First-principles data

According to harmonic transition-state theory on r2SCAN+rVV10//rev-vdW-DF2, the reaction Ru(cymene)(chd)* → Ru(cyclo[CH2CHCHCHCHCH])(cymene)* + H* on Ru(10-11) (chd: 1,3-cyclohexadiene, cymene: p-cymene) (remark: the same calculation in rev-vdW-DF2 missed its lab check on barriers; a lower path, on which other bonds change too, may exist) has a lg(k_fwd/s⁻¹) at 200 °C of 6.1, a lg(k_fwd/s⁻¹) at 300 °C of 7.3, a lg(k_fwd/s⁻¹) at 400 °C of 8.2, a log₁₀(k_−1/s⁻¹), reverse step, per site with θ = 1 for each reacting adsorbate, T = 300 °C of -27.7 and a log10 of the reaction probability per gas-surface collision at 300 °C of 0.0. At the ωB97X-D3(BJ) level, gaseous SnHF2⁻ (singlet, anion of: difluorohydridotin) shows a Sn–H distance of 1.812 angstrom, a distance from central Sn to ligand F of 2.018 angstrom, a ∠F–Sn–F of 96 ° and a F–Sn–H interatomic angle of 93 °. According to rev-vdW-DF2//r2SCAN+rVV10, the reaction MoCl4* + H2 → MoHCl3* + HCl on methylated a-SiO2 (SiOCH model, 2.8 Si-CH3/nm², 1.4 OH/nm²) after the reaction O-H* + MoCl5 → O-MoCl4* + HCl (cell footprint 1.45 nm²) (remark: not checked against measurements; from a constrained structure, not a true saddle; one patch of a glass that a learned potential made; the reference surface relaxed to a lower form; the slab may have a lower form) has an activation barrier relative to the adsorbed state of 0.81 eV and a TS energy relative to separated reactants of 0.78 eV. According to r2SCAN+rVV10, the ligand transfer F* + SiHCl(CH3)2 → Cl* + SiHF(CH3)2, which hands Cl to the added Hf atom (originally bonded to 6 F) on HfF4(100) with a single HfF4 unit added (simulation cell with a 1.52 nm² cross-section parallel to the surface) has a Cl-Hf separation at the saddle point (bond formed in the reaction) of 2.50 angstrom, a Si-F separation at the saddle point (bond formed in the reaction) of 1.96 angstrom, a Si-Cl separation at the saddle point (bond broken in the reaction) of 2.46 angstrom, a F-Hf separation at the saddle point (bond broken in the reaction) of 2.05 angstrom and a lower bound on the barrier's imaginary frequency along the reaction coordinate at the transition state of 180 cm⁻¹.